{"compound": "Mn₂IrPd", "space_group": "P4/mmm", "system": "with the lattice vectors of Mn₂CoPd", "method": "DFT (PBE)", "average nearest-neighbour interatomic distance [Å]": 2.591, "average distance from the Ir site to its 8 nearest neighbors [Å]": 2.584}
{"compound": "TiSiO4", "space_group": "Cmmm", "system": "on the lattice of SiGeO4", "method": "DFT (PBE)", "average nearest-neighbour interatomic distance [Å]": 1.804, "average distance from the Ti site to its 6 nearest neighbors [Å]": 1.925}
{"compound": "ordered Mg₀.₅Zn₀.₅SiN₂", "space_group": "P2₁", "system": "+1.5% biaxial (001) strain at constant perpendicular cell length", "method": "DFT (PBEsol)", "average nearest-neighbour interatomic distance [Å]": 1.835, "minimum first-shell distance around Zn [Å]": 2.057, "largest Zn–ligand distance in the first coordination shell [Å]": 2.090}
{"compound": "TiVO₄", "space_group": "Cmmm", "system": "with the lattice vectors of CrVO₄", "method": "DFT (PBEsol)", "average nearest-neighbour interatomic distance [Å]": 1.886, "average distance from the Ti site to its 6 nearest neighbors [Å]": 1.916}
{"compound": "NbSeTe", "space_group": "P6̄m2", "system": "sheared by +1.5% between the [112̄0] and [0001] axes", "method": "PBE+D3(BJ)", "average nearest-neighbour interatomic distance [Å]": 2.692, "minimum first-shell distance around Nb [Å]": 2.606, "largest Nb–ligand distance in the first coordination shell [Å]": 2.782}
{"compound": "AlSb", "system": "two-dimensional crystal, ε_yy = +1.5%, other strain components zero, y in-plane and ⊥ shortest lattice vector", "method": "DFT (PBEsol)", "average nearest-neighbour interatomic distance [Å]": 2.794, "vertical height h between the lowest and highest atoms [Å]": 5.899, "minimum first-shell distance around Al [Å]": 2.777, "largest Al–ligand distance in the first coordination shell [Å]": 2.812}
{"compound": "Nb₃Te₄", "space_group": "P6₃/m", "system": "-3% uniaxial deformation along [11̄00], cell otherwise fixed", "method": "r2SCAN meta-GGA", "average nearest-neighbour interatomic distance [Å]": 2.790, "minimum first-shell distance around Nb [Å]": 2.773, "largest Nb–ligand distance in the first coordination shell [Å]": 3.032}
{"compound": "ordered W₀.₅Mo₀.₅N", "space_group": "P3m1", "system": "sheared by +5.4% between the [112̄0] and [11̄00] axes", "method": "DFT (PBE)", "average nearest-neighbour interatomic distance [Å]": 2.147, "minimum first-shell distance around W [Å]": 2.119, "largest W–ligand distance in the first coordination shell [Å]": 2.266}
{"compound": "AlB₃N₄", "space_group": "Pm", "system": "sheared by +1.8% between the [100] and [010] axes", "method": "DFT (PBEsol)", "average nearest-neighbour interatomic distance [Å]": 1.540, "minimum first-shell distance around Al [Å]": 1.822, "largest Al–ligand distance in the first coordination shell [Å]": 1.948}
{"compound": "HfGeTi₂O₈", "space_group": "Pmm2", "system": "sheared by +1.5% between the [010] and [001] axes", "method": "PBE+D3(BJ)", "average nearest-neighbour interatomic distance [Å]": 1.898, "minimum first-shell distance around Hf [Å]": 1.927, "largest Hf–ligand distance in the first coordination shell [Å]": 2.028}
{"compound": "HfPtS4", "space_group": "P2/m", "system": "-4.5% uniaxial strain along [001], other dimensions held", "method": "PBE+D3(BJ)", "average nearest-neighbour interatomic distance [Å]": 2.432, "minimum first-shell distance around Pt [Å]": 2.412, "largest Pt–ligand distance in the first coordination shell [Å]": 2.432}
{"compound": "alpha-MoSi2", "space_group": "I4/mmm", "system": "+1.5% biaxial strain in the (110) plane, other dimensions held", "method": "DFT (PBE)", "average nearest-neighbour interatomic distance [Å]": 2.625, "minimum first-shell distance around Mo [Å]": 2.625, "largest Mo–ligand distance in the first coordination shell [Å]": 2.681}
{"compound": "PdPt3SiGe3", "space_group": "Pm", "system": "on the lattice of PdNi3SiGe3", "method": "DFT (PBEsol)", "average nearest-neighbour interatomic distance [Å]": 2.396, "d_avg (Pt site to first-shell neighbours) [Å]": 2.546}
{"compound": "orthorhombic tridymite (SiO₂)", "space_group": "C222₁", "system": "sheared by +2.25% between the [001] and [010] axes", "method": "DFT (PBE)", "average nearest-neighbour interatomic distance [Å]": 1.631, "minimum first-shell distance around O [Å]": 1.625, "largest O–ligand distance in the first coordination shell [Å]": 1.638}
{"compound": "BiInSb2Te6", "system": "sheet, -1.2% biaxial strain in its plane", "method": "DFT (PBEsol)", "average nearest-neighbour interatomic distance [Å]": 2.967, "vertical height h between the lowest and highest atoms [Å]": 7.436, "minimum first-shell distance around Bi [Å]": 2.963, "largest Bi–ligand distance in the first coordination shell [Å]": 3.213}
{"compound": "ScN", "space_group": "P63/mmc", "system": "+1.5% biaxial strain in the (0001) plane, other dimensions held", "method": "DFT-LDA", "average nearest-neighbour interatomic distance [Å]": 2.145, "minimum first-shell distance around Sc [Å]": 2.145, "largest Sc–ligand distance in the first coordination shell [Å]": 2.207}
{"compound": "CaH₂O₂", "space_group": "P3̄m1", "system": "+4.5% biaxial (0001) strain at constant perpendicular cell length", "method": "PBE+D3(BJ)", "average nearest-neighbour interatomic distance [Å]": 1.265, "minimum first-shell distance around H [Å]": 0.974, "largest H–ligand distance in the first coordination shell [Å]": 0.974}
{"compound": "Ga₂PBr", "space_group": "P3m1", "system": "with the lattice vectors of Ga₂PCl", "method": "rev-vdW-DF2", "average nearest-neighbour interatomic distance [Å]": 2.553, "average distance from the Br site to its 3 nearest neighbors [Å]": 2.784}
{"compound": "ordered Zn₀.₂₅Hg₀.₇₅S₀.₇₅Te₀.₂₅", "space_group": "Pmm2", "system": "with the lattice vectors of CdHg₃S₃Te", "method": "DFT (PBEsol)", "average nearest-neighbour interatomic distance [Å]": 2.686, "average distance from the Zn site to its 6 nearest neighbors [Å]": 2.723}
{"compound": "PtSeS", "space_group": "P3m1", "system": "+3% biaxial (0001) strain at constant perpendicular cell length", "method": "r2SCAN+D3(BJ)", "average nearest-neighbour interatomic distance [Å]": 2.476, "minimum first-shell distance around S [Å]": 2.439, "largest S–ligand distance in the first coordination shell [Å]": 2.450}
{"compound": "NaGaSSe", "system": "sheet", "method": "DFT (PBE)", "average nearest-neighbour interatomic distance [Å]": 2.599, "vertical height h between the lowest and highest atoms [Å]": 5.753, "lattice parameter a [Å]": 3.891, "average distance from the Na site to its 4 nearest neighbors [Å]": 2.789}
{"compound": "ScCu3In2O6", "space_group": "C2/m", "system": "+1.6% biaxial strain in the (001) plane, other dimensions held", "method": "DFT (PBEsol)", "average nearest-neighbour interatomic distance [Å]": 1.920, "minimum first-shell distance around O [Å]": 1.830, "largest O–ligand distance in the first coordination shell [Å]": 1.831}
{"compound": "ZnSiBr6", "system": "sheet", "method": "DFT (PBEsol)", "average nearest-neighbour interatomic distance [Å]": 2.430, "vertical height h between the lowest and highest atoms [Å]": 2.833, "lattice parameter a [Å]": 6.358, "average distance from the Si site to its 6 nearest neighbors [Å]": 2.408}
{"compound": "TiSSe", "system": "two-dimensional crystal", "method": "DFT (PBEsol)", "average nearest-neighbour interatomic distance [Å]": 2.443, "vertical height h between the lowest and highest atoms [Å]": 2.976, "lattice parameter a [Å]": 3.410, "average distance from the Ti site to its 6 nearest neighbors [Å]": 2.470}